DFT results

r2SCAN on r2SCAN+rVV10 geometries gives a surface Ir atom (bonded to 9 Ir, and to N of the adsorbate; 0.1 Å above the adsorbate-free surface's top heavy atom; one of 3 alike) beside reacted Sn(NMe2)4 (split into C6H18N3Sn (on Ir) and C2H6N (on Ir)) on clean Ir(111) (coverage = 0.98/nm2) (remark: other products may be lower) a net Bader charge of the iridium atom in the ground state of 0.09 e, a QTAIM charge of Ir in the presence of the core hole, including the hole's charge of -0.07 e and a difference between the highest and lowest initial-state Ir 4f7/2 shifts of like atoms of 0.37 eV.